formula  system  theory  remark  ²⁹Si Fermi contact term [MHz]  ²⁹Si dipolar hyperfine coupling T (A∥ = a$_{iso}$ + 2T) [MHz]
4H-SiC  Mo in an interstitial position, 4H polytype, charge +1, spin 1/2, about C3v symmetry, nucleus: Si with 4 C at 1.88 to 1.89 Å, 3.67 Å from the atom with the most spin, mean of 3 alike  HSE06  the isotropic part lacks core polarization  -10.0  -1.19
c-Si  S–Ge defect pair (S$_{\mathrm{Si}}$–Ge$_{\mathrm{Si}}$), charge +1, spin 1/2, about C3v symmetry, nucleus: Si with 4 Si at 2.35 to 2.36 Å, 7.97 Å from the atom with the most spin, mean of 3 alike  PBEsol on HSE06 geometries  the isotropic part lacks core polarization  -11.2  -0.49